Calculated properties

When the defect pair formed by two off-centre C-on-Ni substitutionals in orthorhombic nickel monosilicide (Pnma, orthorhombic) (MnP type structure, 96-site supercell, 3.61 Å apart, on lattice sites 2.69 Å apart, sharing no host neighbours, each C beside 4 Si and 1 Ni) is calculated with PBEsol on rescaled r2SCAN geometries (remark: not checked against measurements; may include binding to the vacancy beside C; the interaction reaches far, so further shells and periodic images may matter), the binding energy (positive if they attract) is 0.042 eV. We ran r2SCAN on the F-H pair (F off-centre on a vacant Mo site and interstitial H) in Mo (Im-3m) (108-site supercell, 2.66 Å apart, sharing 2 host neighbours, F beside 5 Mo, H beside 4 Mo) (remark: not checked against measurements; may include binding to the vacancy beside F; the interaction reaches far, so further shells and periodic images may matter) and found that its binding energy (positive if they attract) is 0.086 eV. We ran PBEsol on rescaled r2SCAN geometries on the Cu_Ir–O_Ir pair (with O off-center) in cubic iridium (Fm-3m, cubic) (108-site supercell, pair separation 4.85 Å, lattice-site separation 4.72 Å, no common host neighbors, O coordinated by 3 Ir) (remark: the same calculation in r2SCAN missed its lab check on indium's pairs in Cu and Ag; may include binding to the vacancy beside O) and found that its binding energy (positive if they attract) is 0.027 eV. We ran RPBE on rescaled r2SCAN geometries on the substitutional Ta-S pair (both on Cu sites) in cubic copper (Fm-3m, cubic) (108-site cell, d_pair = 4.56 Å, site-to-site distance 4.37 Å, 2 host neighbors in common) (remark: the same calculation in r2SCAN missed its lab check on indium's pairs in Cu and Ag; the interaction reaches far, so further shells and periodic images may matter) and found that its binding energy (positive if they attract) is 0.080 eV. When the Cu-C pair (Cu on Co's site and interstitial C) in Co (Fm-3m) (108-site supercell) is calculated with PBEsol on rescaled r2SCAN geometries (remark: not checked against measurements), the binding energy (of the most stable configuration found, positive if they attract) is 0.047 eV. We ran r2SCAN on the F-N complex (off-center substitutional F at the Ru site, interstitial N) in hexagonal ruthenium (P63/mmc, hexagonal) (96-site supercell, F–N distance 2.47 Å, no shared host neighbors, F coordinated by 3 Ru and N by 5 Ru) (remark: not checked against measurements; may include binding to the vacancy beside F; the interaction reaches far, so further shells and periodic images may matter) and found that its binding energy (positive if they attract) is 1.183 eV.